According to HSE06, Ga₂Si₂O₇ in C2/m, no. 12 has a calculated band gap of 5.74 eV.

At the r2SCAN+rVV10 level, LiNbO2 in P63/mmc shows a calculated band gap of 1.84 eV.

According to HSE06, Ca₂OS in Pmmn, no. 59 has an average volume per atom of 19.2 Å³ per atom.

According to linear response in r2SCAN, TbGa3 in P63/mmc has an electron-phonon coupling constant λ of 0.35.

At the r2SCAN level, Ba₃DyRuIrO₉ in P6₃mc, no. 186 shows an average volume per atom of 14.5 Å³ per atom.

At the HSE06 level, Al₂TeSe₄ in I4/m, no. 87 shows an average volume per atom of 26.9 Å³ per atom.

At the r2SCAN+U level, ScMoO4 in Pbcn shows a ΔH_f of -2.79 eV per atom.

At the r2SCANh level, Lu₂MoO₆ in P321, no. 150 shows a calculated band gap of 3.40 eV.

According to r2SCAN, Zr₃Te in I4̄, no. 82 has a ΔH_f of -0.58 eV per atom.

At the r2SCAN+U level, LiTlNiF₆ in P4₂nm, no. 102 shows a B_0 of 72 GPa.

According to a learned potential, harmonic, on a structure that the potential relaxed and DFT didn't, SrSb2Se4 in R-3m has a minimum optical mode frequency at Γ from a machine-learning force field (MLFF, imaginary modes negative) of 33 cm-1, a highest Γ-point phonon frequency without LO-TO splitting (machine-learning potential) of 206 cm-1, a minimum phonon frequency over cell-doubling q-points with a machine-learned interatomic potential (negative values denote imaginary frequencies) of 20 cm-1, a largest imaginary phonon frequency from a machine-learning potential (given as negative, 0 if none) of 0 cm-1, a MLIP maximum phonon frequency of 220 cm-1 and a first moment of the normalised phonon DOS from a machine-learned potential of 112 cm-1.

At the r2SCAN level, the (10-10) surface of Sc3IrAl3Si2 in P-62m shows an E_vac − E_F of 3.45 eV.